{"formula": "Al3InGa4As8", "sg": "P3m1", "xc": "PET-MAD-S 1.6 (machine-learned potential)", "energy of formation [eV/atom]": -0.48}
{"formula": "CdI2-type hafnium disulfide", "case": "two-dimensional structure, 1 layer", "xc": "PBE+D3(BJ)", "energy of formation [eV/atom]": -1.61}